| crystal | symmetry | system | method | remark | result |
|---|---|---|---|---|---|
| IrPS | P213 | P vacancy | r2SCAN with HSE06 band edges | - | (+/0) defect level above the top of the valence band 1.17 eV; (+/0) defect level below the bottom of the conduction band 1.54 eV; (0/-) defect level above the top of the valence band 1.57 eV; (0/-) defect level below the bottom of the conduction band 1.14 eV; (-/2-) defect level above the top of the valence band 2.13 eV; (-/2-) defect level below the bottom of the conduction band 0.58 eV |
| Ga4AlSb5 | R3m | Sb on Al's site | r2SCAN+rVV10 with HSE06 band edges | further charges may be stable | unpaired-electron count n_unp at a net charge of +2 0.00; unpaired-electron count n_unp at a net charge of +1 1; unpaired-electron count n_unp at a net charge of 0 0.00 |